compound; system; functional; shortest Ru-Ru distance in the cluster [Å]; d_min to surface S [Å]; net atomic charge summed over the cluster, Bader method [e]; Hirshfeld net spin population N↑ − N↓ of the cluster [μB]; cluster–substrate binding energy excluding the relaxation of the detached cluster (positive = bound) [eV]
Ru_2 cluster supported on a MoS2 monolayer; most stable three-dimensional or standing geometry; r2SCAN+rVV10; 2.29; 2.26; 0.50; 4.9; 1.83